1. lithium magnesium iron nitride (Li4MgFeN4) [Pmmn]: r²SCAN theoretical E_g (direct) 1.03 eV
2. potassium thallium silver fluoride (K2TlAgF6) [Fm-3m]: HSE theoretical E_g (direct) 1.90 eV
3. Ho2O3 [C2/m]: HSE (remark: 4f levels left out) theoretical E_g (direct) 5.91 eV [lab value: Ho2O3 (Ia-3): band gap 5.42 eV]
4. copper beryllium sulfide (Cu2BeS2) [Ibam]: HSE theoretical E_g (direct) 1.54 eV, density ρ 4.47 g/cm3, energy above the convex hull of competing phases 143 meV atom⁻¹